Crystal & Space group & Method & Remark & Result \\
\hline
GaSeCl & Pnnm & r2SCAN+rVV10 & - & hole mass in the heaviest direction 3.67 mₑ; holes' distance to the next band at their edge 0.02 eV; electrons' least distance to the next band, among the states near their edge 0.37 eV; holes' least distance to the next band, among the states near their edge 0.00 eV; distance from the electrons' edge to the other spin's 0.00 eV; distance from the holes' edge to the other spin's 0.00 eV \\
Ti2Pd2Al & I4/mmm & anisotropic Eliashberg theory in PBEsol & - & superconducting temperature by anisotropic Eliashberg theory 0.4 K \\
Ba2PdTe4 & Immm & r2SCAN+rVV10 & - & formation energy -1.21 eV per atom \\
SnICl & Pca2_1 & r2SCAN+rVV10 & - & static dielectric constant 28.7 \\
SrMgIn & Pnma & DFT-r2SCAN & - & share of sunlight that a flat surface absorbs 41 %; plasmonic quality −ε1/ε2 at 250 nm 0.73; reflectance at 250 nm 47 %; transmittance of daylight through a film 10 nm thick 30 %; contrast of the reflectance between polarisations at 250 nm 6 points \\
AgLaTe2 & P-42_1m & DFT-r2SCAN & - & static dielectric constant 16.9 \\
Li4Mg2GaAl & P-4m2 & DFT-PBE & - & density 2.02 g/cm³; energy above competing phases 11 meV/atom; cohesive energy 2.12 eV/atom; states at Fermi level 0.29 per eV per atom \\
Na3VTe4 & I-43m & r2SCAN+rVV10 & - & formation energy -0.71 eV per atom \\
MgCd3Se4 & I-42m & r2SCAN with independent particles and rev-vdW-DF2's gap & - & electronic permittivity by independent particles 6.73; spread of the onset of absorption between polarisations 0.01 eV \\
β-B2O3 & Cmc21 & r2SCAN+rVV10 & without LO-TO splitting & highest zone-center phonon frequency 1257 cm⁻¹ \\
LaNiN & P4_2/mmc & isotropic Eliashberg theory in PBEsol & - & superconducting temperature by isotropic Eliashberg theory 0.3 K \\
Y2CO & R-3m & PBEsol, Reuss's bound at 300 K & - & Reuss bulk modulus at 300 K by PBEsol 133.9 GPa \\
CaPtGe & Pnma & DFT-PBEsol & - & density 8.87 g/cm³; states at Fermi level 0.43 per eV per atom \\
Na3SbSe3 & P213 & r2SCAN+rVV10 & - & volume 25.4 Å³ per atom \\
Li2CdSiO4 & Pmn2_1 & DFT-r2SCAN & - & formation energy -2.39 eV per atom \\
Mg2PdCd & Fm-3m & DFT-r2SCAN & - & formation energy -0.41 eV per atom \\